LaYPo2 [P4/mmm] by r²SCAN-L (remark: doubtful: the cell and its end members may not have kept one structure) -> ΔH_mix relative to LaPo (Fm-3m) and YPo (Fm-3m) 26.21 meV per atom